Computed values

Formula & System & Functional & Remark & Voronoi atomic spin population ρ [electrons] \\
\hline
GaN & Pt at an interstitial site, charge +3, spin 1/2, about C1 symmetry, nucleus: Ga with 4 N at 1.89 to 1.99 Å and 1 Ga at 2.73 Å, 3.94 Å from the atom with the most spin & r2SCAN on HSE06 geometries & this charge is never the stable one & 0.013 \\